Computed values

- POI3 (space group Pmn21), +0.5% uniaxial strain along [001]: HSE06+D3 longitudinal stress in uniaxial tension (+) or compression (−) 0.047 GPa
- AgAl3 (space group No. 59): r²SCAN unit cell dimension a 2.900 Å, length of lattice vector b 3.988 Å, lattice parameter c 11.17 Å, ρ_calc 4.855 g cm⁻³, average nearest-neighbor distance 2.762 Å
- Ag2HgS2SiTe2 (space group No. 39): PET-OMat-S (machine-learned potential) G_Hill 12.75 GPa, Hill-averaged Young's modulus 33.80 GPa, ν (Hill average) 0.326, longitudinal wave velocity of the polycrystalline aggregate 2.977 km s⁻¹, S-wave velocity of the polycrystalline material 1.514 km s⁻¹, θD^el 165.4 K
- HgLi2S3SeSi (space group No. 8): GW (G0W0 from PBE) theoretical minimum vertical band gap 3.014 eV
- Nb5NiPtTi (space group No. 25): r²SCAN V/N 16.6 Å³ per atom
- Co6NbNi3Ti2 (space group No. 160), biaxial ε∥ = -0.5%, (11-20) plane: HSE06 total energy per atom referenced to zero strain 0.810 meV atom⁻¹, average in-plane normal stress (+ tensile, − compressive) -2.303 GPa
- AsK3P2 (space group No. 15), ε_[100] = -0.8%, uniaxial: vdW-DF V/N 34.6 Å³ per atom
- Ba6Sr5CaMg4 (space group C2/m), -1% biaxial strain in the (010) plane: GGA-PBEsol near-Fermi-level density of states (DOS, window half-width ≈ 0.4 eV) 1.253 states/eV per atom, average in-plane normal stress (+ tensile, − compressive) -0.193 GPa
- CsCl-type AlFe, biaxial ε∥ = -0.8%, (111) plane: LDA magnetic moment per atom 0.28 μ_B/atom
- BiHgP (space group No. 160): OFR2 V/N 27.8 Å³ per atom
- CoGe (space group P6/mmm): AM05 near-Fermi-level density of states (DOS, window half-width ≈ 0.2 eV) 0.473 states/eV per atom
- GeS2 (space group No. 152): GGA-PBEsol theoretical band-gap energy 1.70 eV; vs experimental value: GeS2 (amorphous): optical gap 3.07 eV
- C9H8INO2S (space group No. 2), at p = 3 GPa: r2SCAN+D3(BJ) lowest ω_opt(Γ) (< 0 if imaginary) 50.99 cm-1
- CuLa3 (space group No. 62), biaxial ε∥ = +0.75%, (001) plane: r²SCAN near-Fermi-level density of states (DOS, window half-width ≈ 0.4 eV) 1.194 states/eV per atom, total energy per atom referenced to zero strain 0.513 meV atom⁻¹, average in-plane normal stress (+ tensile, − compressive) 0.418 GPa
- SrTa2O6 (space group P-31m), +1.2% biaxial strain in the (10-10) plane: GGA-PBEsol (remark: doubtful) electron band mass 1.41 m_e
- ordered CdAl1.5Ga0.5Te4 (space group No. 5), cell parameters taken from Mg2Al3GaTe8: HSE06 theoretical minimum vertical band gap 2.430 eV
- Cs3H3MoO3 (space group No. 146), ε_[1-100] = +2%, uniaxial: GGA-PBEsol V/N 19.9 Å³ per atom
- BaCa2CuO8Si2 (space group No. 164): SevenNet-0 (machine-learned potential) formation energy from the elements -2.61 eV atom⁻¹
- BaSrZrMnO6 (space group F-43m), spins 120° spiral: LDA highest spin magnetic moment among all atomic sites 2.298 Bohr magnetons, relative total energy (ferromagnetic start = 0) -44.71 meV per Mn atom
- C10H10O4S2 (space group No. 2): rVV10 formation energy from the elements -0.42 eV atom⁻¹
- ordered Hg0.25Zn0.75S0.75Te0.25 (space group No. 160), biaxial ε∥ = +1.6%, (0001) plane: GGA-PBEsol total energy per atom referenced to zero strain 3.630 meV atom⁻¹, average in-plane normal stress (+ tensile, − compressive) 1.683 GPa
- Bi2Sb2Se3Te3 (space group R-3m), R-3m order with 20% unlike pairs: PET-OMat-S (machine-learned potential) (remark: doubtful: it includes the strain energy of another functional's geometry) relative energy vs. the R-3m ordering with 0% heteroatomic pairs 3.937 meV atom⁻¹
- Zn3FeS4 (space group I-42m): MACE-MPA-0 (machine-learned potential) incompressibility 69 GPa
- Ag3AsS3Te (space group No. 160): TASK electron band mass 1.25 m_e